With HSE06 on r²SCAN geometries, we obtain for an O atom (neighbours Zn at 1.79 Å (which has 3 O), In at 2.09 Å (5 O), In at 2.26 Å (5 O); 3.45 Å from the defect) at an O vacancy (charge +1; the missing O was bonded to 2 In and 1 Zn; nearest metals In at 2.0 Å, In at 2.5 Å, Zn at 2.7 Å, Ga at 3.3 Å and In at 3.6 Å) in low-density non-crystalline InGaZnO4 (mass density 4.75 g/cm³) (remark: a learned potential made the glass; this form is never the stable one in HSE06) a net s spin on the atom (in its PAW sphere) of 0.006 electrons and a net p spin on the atom (in its PAW sphere) of 0.085 electrons.